Simulation summary

When a Sn monovacancy (V<sub>Sn</sub>) in ZnSn<sub>2</sub>O<sub>5</sub> in Cmcm is calculated with r2SCAN with HSE06 band edges (remark: further charges may be stable), the number of unpaired electrons (q = -4) is 0.00. We ran r2SCAN+rVV10 with HSE06 band edges on a Ni dopant on a Mg site (Ni<sub>Mg</sub>) in ordered MgTe<sub>0.25</sub>Se<sub>0.5</sub>S<sub>0.25</sub> in P-4m2 (site 2g at 0 0.5 0.15) and found that its number of unpaired electrons (q = +1) is 3, its number of unpaired electrons (q = 0) is 2 and its number of unpaired electrons (q = -1) is 1. We ran r2SCAN+rVV10 with HSE06 band edges on N on O's site in V2O3(SeO3)2 in P21/c (site 4e at 0.06 0.54 0.84) (remark: further charges may be stable) and found that its number of unpaired electrons (q = +3) is 0.00, its number of unpaired electrons (q = +2) is 1, its number of unpaired electrons (q = +1) is 0.00 and its number of unpaired electrons (q = -1) is 0.00. When a vanadium dopant on a Ge site in Bi<sub>12</sub>GeO<sub>20</sub> in I23 is calculated with r2SCAN with HSE06 band edges (remark: further charges may be stable), the number of unpaired electrons (q = +1) is 0.00 and the number of unpaired electrons (q = 0) is 1.